At the r²SCAN+rVV10 level, a surface Si atom (bonded to 3 N, and to O of the adsorbate; 1.8 Å below the adsorbate-free surface's top heavy atom) beside reacted 2,2,6,6-tetramethyl-3,5-heptanedione (enol) (inserted into a surface Si-N bond) on amorphous Si3N4 surface with 4.3 NH2 and 4.3 NH groups per nm² (adsorption density 0.43 nm⁻²) (remark: one small patch, and a learned potential made the glass; the surface is metastable, as it has a lower form; other products may be lower) shows a shortest Si-N bond distance of 1.71 angstrom, a length of the longest silicon–nitrogen bond of 1.80 angstrom and a surface–adsorbate Si–O bond length of 1.66 angstrom.